DFT results

ωB97M-V/C-PCM//B3LYP-D4 gives Al-P bond breaking by acid hydrolysis (H₃O⁺, aqueous) in the Al(OH)₂(H₂O)-PH₂ cluster model of AlP (3 further explicit waters, etchant at 1 mol/L, hydrolysis) (remark: this method missed its lab check; the change with temperature is unreliable; the metal has fewer neighbors than in many solids, so may react far more easily than its film; the metal may hold too few waters; ωB97M-V's barriers on metals are below measured ones) a log10 of the pseudo-first-order Eyring rate constant per bond in s⁻¹ at 80 °C and 1 mol/L etchant of 7.0 and a log10 of the pseudo-first-order Eyring rate constant per bond in s⁻¹ at 160 °C and 1 mol/L etchant of 6.6.
ωB97M-V/C-PCM//B3LYP-D4 predicts that Si-O hydrolysis of SiF₃-OGa(OH)₂(H₂O) (Ga silicate cluster) aided by H₃PO₄(aq) (3 further explicit waters, etchant at 1 mol/L, associative path) (remark: this method missed its lab check; the change with temperature is unreliable; the vibrations don't confirm a saddle; the metal has fewer neighbors than in many solids, so may react far more easily than its film; the metal may hold too few waters; forms with a further bridge, which can be much lower, were left out) has a log10 of the pseudo-first-order Eyring rate constant per bond in s⁻¹ at 80 °C and 1 mol/L etchant of 7.2 and a log10 of the pseudo-first-order Eyring rate constant per bond in s⁻¹ at 160 °C and 1 mol/L etchant of 7.2.
LC-ωPBE-D3(BJ)/SMD//B3LYP-D4 gives water-induced Sn–O bond scission in aqueous Sn(OH)₃-OSn(OH)₃ (a molecular model of SnO₂) (4 further explicit waters, in pure water, hydrolysis) (remark: this method missed its lab check; the metal has fewer neighbors than in many solids, so may react far more easily than its film; the metal may hold too few waters; ωB97M-V's barriers on metals are below measured ones; forms with a further bridge, which can be much lower, were left out) a log10 k (Eyring, per bond, k in s⁻¹, 25 °C, pure water) of 5.2.
ωB97M-V/C-PCM//B3LYP-D4 predicts that the splitting of Ge(OH)₃-OGe(OH)₃ (model cluster for GeO₂) at its Ge–O bond by the HF₂⁻ anion together with the NH₄⁺ cation in aqueous medium (3 further explicit waters, etchant at 1 mol/L, its parts already together, associative path) (remark: this method missed its lab check; the change with temperature is unreliable) has a per-bond log10 TST rate (rate in s⁻¹) for 1 M preassociated etchant at T = 80 °C of 8.5.
LC-ωPBE-D3(BJ)/SMD//B3LYP-D4 gives the aqueous wet-etch step cleaving the Ti-N bond of TiF₃-NHTi(OH)₃ with HO₂⁻ as an intact O-O-bonded species, TiF₃-NHTi(OH)₃ representing the oxidised surface of Ti nitride (3 further explicit waters, etchant at 1 mol/L, a path on which the metal first binds the new group) (remark: this method missed its lab check; the change with temperature is unreliable; the metal has fewer neighbors than in many solids, so may react far more easily than its film; the metal may hold too few waters; ωB97M-V's barriers on metals are below measured ones; forms with a further bridge, which can be much lower, were left out) a log10 of the pseudo-first-order Eyring rate constant per bond in s⁻¹ at 80 °C and 1 mol/L etchant of 8.5.
LC-ωPBE-D3(BJ)/SMD//B3LYP-D4 gives the H₂F₃⁻-induced splitting of the Si–N bond of the water-solvated silicon nitride cluster Si(NH₂)(OH)₂-NHSiH₃ (3 further explicit waters, etchant at 1 mol/L, associative path) (remark: this method missed its lab check; the change with temperature is unreliable; probably overstates the barrier, as another protonated group would leave first; ωB97M-V's Si-N barriers are far below those from measured etch rates) a log10 of the pseudo-first-order Eyring rate constant per bond in s⁻¹ at 80 °C and 1 mol/L etchant of 7.0.
PBE0-D3(BJ)/SMD//B3LYP-D4 gives Si-O bond scission in Si(OSiH₃)(CH₃)₂-OSiH₃ (low-k SiCOH cluster model) by aqueous OH⁻ in the presence of N(CH₃)₄⁺ (3 further explicit waters, etchant at 1 mol/L, its parts already together, associative path) (remark: this method missed its lab check; the change with temperature is unreliable) a per-bond log10 TST rate (rate in s⁻¹) for 1 M preassociated etchant at T = 80 °C of 1.6.
PBE0-D3(BJ)/SMD//B3LYP-D4 predicts that the aqueous cleavage of the Si-O bond of Si(OH)2-O in the ring Si(OH)2O(SiH2O)3 (a cluster model of SiO2) by F⁻ with NH4⁺ (3 further explicit waters, etchant at 1 mol/L, its parts already together, associative path) (remark: this method missed its lab check; the change with temperature is unreliable) has a per-bond log10 TST rate (rate in s⁻¹) for 1 M preassociated etchant at T = 80 °C of 2.1.